DFT results

* dissociation of adsorbed (CH3)3CNH2 into adsorbed CH3C(CH2)(CH3)NH2 and H on CH2CHCHCH2-precovered Ru(0001) (2.0 CH2CHCHCH2 per nm²), periodic surface cell of 1.02 square nanometres: harmonic transition-state theory on optB88-vdW//rev-vdW-DF2 (remark: the same calculation in rev-vdW-DF2 missed its lab check on clean surfaces' barriers; any barrier to entering the layer is left out; may be too fast, as any rise to the separated fragments isn't counted) log10 of the probability of reaction per impinging gas molecule at 300 °C, provided the layer does not block it -1.4
* formation of CH3* and OH* from CH3OH* on molybdenum (110) precovered with CH2CHCH2 at an areal density of 2.7 × 10¹⁴ cm⁻², periodic surface cell of 1.12 square nanometres: harmonic transition-state theory on RPBE//rev-vdW-DF2 (remark: any barrier to entering the layer is left out; only an estimate, as no saddle converged) log10 of the probability of reaction per impinging gas molecule at 300 °C, provided the layer does not block it -9.7